SiH<sub>2</sub>Cl<sub>2</sub>(ads) → SiHCl<sub>2</sub>(ads) + H(ads) on TiSi<sub>2</sub>(111) (C54 phase, Si termination, I precoverage 5.9 nm⁻²), 1.36 nm² cell by RPBE//rev-vdW-DF2 (remark: not checked against measurements; the surface itself rearranges; the layer rearranges into a lower form than its reference; an adsorbed state may be short-lived; the layer has a lower arrangement that the search missed) -> Δ<sub>r</sub>E for separately adsorbed species 1.20 eV
cleavage of hydrogen from surface-bound CHNH, with HCN and H both staying adsorbed, on NiAl(100) terminated by aluminum by rev-vdW-DF2 (remark: not checked against measurements) -> Δ<sub>r</sub>E for separately adsorbed species 0.39 eV
*Ir(CH<sub>2</sub>CHCH) → *Ir + *CH<sub>2</sub>CHCH on Ir(100) by RPBE//rev-vdW-DF2 (remark: this method puts whole depositions too far uphill) -> Δ<sub>r</sub>E for separately adsorbed species 0.08 eV
reaction AlH(CH3)2* → Al(CH3)2* + H* on Al-terminated RuAl(100) precovered with 2.5 Me-amd per nm², 1.61 nm² cell, Me-amd: N,N'-dimethylacetamidinate by rev-vdW-DF2 (remark: this method puts whole depositions too far uphill) -> Δ<sub>r</sub>E for separately adsorbed species 0.56 eV